First-principles data

B2 IrAl (space group Pm3̄m, no. 221), neutral H interstitial, Al-rich case, periodic cell with 32 atoms / DFT-PBEsol / defect formation energy: 1.52 eV